Computed values

BI adsorbed on Mo(110) was studied in rev-vdW-DF2 (remark: some starts fell apart, so it may be short-lived), where its nearest surface Mo distance from adsorbate B equals 2.10 Å, its nearest surface Mo distance from adsorbate I equals 2.92 Å and its boron–iodine bond length in the adsorbate equals 2.23 Å.